Compound & Symmetry & Case & Method & E$_{surf}$ [J m⁻²] \\
\hline
Sr$_2$CoSb$_2$(101) & I$\bar{4}$2d, no. 122 & - & r2SCAN+rVV10 & 0.75 \\
Cu$_9$O$_{10}$(1$\bar{2}$1) & P$\bar{1}$, no. 2 & - & r2SCAN+U+rVV10 & 0.99 \\
Fe$_4$N$_3$(101) & I4/mmm, no. 139 & - & r2SCAN & 1.54 \\
Mg$_2$MnNi$_2$Cu(001) & Cmcm, no. 63 & - & r2SCAN & 1.59 \\
Fe5Co6Si & Immm & (011) surface & r2SCAN & 2.75 \\
SrCaN(311) & F$\bar{4}$3m, no. 216 & - & r2SCAN+rVV10 & 0.73 \\
Co$_2$Ge$_3$Te(100) & P2$_1$/c, no. 14 & - & r2SCAN & 0.55 \\
Nb$_2$Re(112) & I4/mmm, no. 139 & - & r2SCAN & 3.03 \\